First-principles data

amorphous Ta$_{0.51}$Si$_{0.19}$Al$_{0.15}$Ti$_{0.15}$O$_{2.18}$
functional: r2SCAN+rVV10
remark: a learned potential made the glass; this method failed its lab check; its conductivities tend to be low
Allen-Feldman thermal conductivity at 300 K: 0.704 W/(m K)
thermal diffusivity at 300 K: 0.328 mm²/s

amorphous S$_{0.66}$Sb$_{0.26}$Ge$_{0.08}$
functional: r2SCAN+rVV10
remark: a learned potential made the glass; this method failed its lab check; its conductivities tend to be low
Allen-Feldman thermal conductivity at 300 K: 0.181 W/(m K)
thermal diffusivity at 300 K: 0.132 mm²/s